[transition-state theory on r²SCAN+rVV10] H/O/TiN(111) with a full O layer on the next-layer N sites and an H:O ratio of 1:3, H sitting on O, H2 adsorbed, A = 0.93 nm², P = 10 Pa (remark: not checked against measurements): lg θeq for molecular adsorption at 250 °C, with no reactions considered = -7.6
[transition-state theory on HSE06-D3(BJ)//r²SCAN+rVV10] amorphous SiO2 film surface with an areal OH density of 4.1/nm², MoOCl4 adsorbed on a full inhibitor layer of ethanol (bound by EtOH + OH* → C2H5O* + H2O; 3.4 per nm²), A = 1.45 nm², P = 10 Pa (remark: not checked against measurements; one patch of a glass that a learned potential made; the slab has a lower form; with estimated vibrations): lg θeq for molecular adsorption at 400 °C, with no reactions considered = -7.7
[transition-state theory on ωB97M-V//r²SCAN+rVV10] β-Si3N4(0001) with 6.0 OH and 6.0 NH per nm², tetrakis(dimethylamido)hafnium adsorbed on a full inhibitor layer of bis(dimethylamino)dimethylsilane (bound by SiMe2(NMe2)2 + H* → SiC4H12N* + C2H7N; 2.0 per nm²), 1.50 nm² cell, gas at 10 Pa (remark: not checked against measurements; the slab has a lower form; with estimated vibrations): lg θeq for molecular adsorption at 250 °C, with no reactions considered = -9.9
[transition-state theory on HSE06-D3(BJ)//r²SCAN+rVV10] amorphous TiO2 film surface with an areal OH density of 4.1/nm², H2O adsorbed on a full inhibitor layer of trimethoxy(propyl)silane (bound by Si(nPr)(OMe)3 + H* → SiC5H13O2* + CH4O; 2.0 per nm²), A = 1.46 nm², P = 10 Pa (remark: r2SCAN+rVV10 missed its lab check on layers' densities and losses; one patch of a glass that a learned potential made; the reference surface relaxed to a lower form): lg θeq for molecular adsorption at 250 °C, with no reactions considered = -4.9
[transition-state theory on r²SCAN+rVV10] W(110) (clean surface), (cyclopentadienyl)tris(dimethylamido)hafnium adsorbed on a full inhibitor layer of benzenethiol (bound by PhSH → C6H5* + S* + ½ H2; 2.0 per nm²), less one molecule per cell,, A = 1.48 nm², P = 10 Pa (remark: not checked against measurements; with estimated vibrations): lg θeq for molecular adsorption at 250 °C, with no reactions considered = -2.0
[transition-state theory on optB88-vdW//r²SCAN+rVV10] Mo(110) (clean surface), TaCl5 adsorbed on a full inhibitor layer of butanethiol (bound by BuSH → C4H9S* + ½ H2; 5.9 per nm²), A = 1.54 nm², P = 10 Pa (remark: not checked against measurements; with estimated vibrations): lg θeq for molecular adsorption at 400 °C, with no reactions considered = -7.5
[transition-state theory on ωB97M-V//r²SCAN+rVV10] amorphous HfO2 with 6.7 OH per nm², HfI4 adsorbed on a full inhibitor layer of (dimethylamino)trimethylsilane (bound by SiMe3(NMe2) + H* → SiC3H9* + C2H7N; 2.5 per nm²), less one molecule per cell,, 1.19 nm² cell, gas at 10 Pa (remark: not checked against measurements; it binds more strongly between the inhibitors; one patch of a glass that a learned potential made; with estimated vibrations): lg θeq for molecular adsorption at 250 °C, with no reactions considered = 0.0
[transition-state theory on HSE06-D3(BJ)//r²SCAN+rVV10] amorphous Al2O3 film surface with an areal OH density of 7.2/nm², MoO2Cl2 adsorbed on a full inhibitor layer of methanethiol (bound by MeSH + OH* → CH3S* + H2O; 4.5 per nm²), A = 1.11 nm², P = 10 Pa (remark: not checked against measurements; one patch of a glass that a learned potential made; the slab has a lower form; with estimated vibrations): lg θeq for molecular adsorption at 400 °C, with no reactions considered = -3.7
[transition-state theory on rev-vdW-DF2//r²SCAN+rVV10] bare Ru(0001), tetrakis(dimethylamido)titanium adsorbed on a full inhibitor layer of (dimethylamino)trimethylsilane (bound by SiMe3(NMe2) → SiC5H14N* + ½ H2; 1.9 per nm²), less one molecule per cell,, 1.57 nm² cell, gas at 10 Pa (remark: not checked against measurements; with estimated vibrations): lg θeq for molecular adsorption at 250 °C, with no reactions considered = -6.1
[transition-state theory on r²SCAN+rVV10] Cu(111) (clean surface), isopropoxodimethylaluminium adsorbed on a full inhibitor layer of acetylacetone (enol) (bound by Hacac → C5H7O2* + ½ H2; 2.7 per nm²), less one molecule per cell,, A = 1.48 nm², P = 10 Pa (remark: not checked against measurements; with estimated vibrations): lg θeq for molecular adsorption at 250 °C, with no reactions considered = 0.0